Computed values

Crystal  Space group  lab value  Theory  Theoretical electronic band gap [eV]
hexagonal ZnMgO<sub>2</sub>  P-6m2, #187  Mg0.5Zn0.5O (alloy): band gap 4.5 eV (film, metastable solid solution)  HSE06@PBE  3.02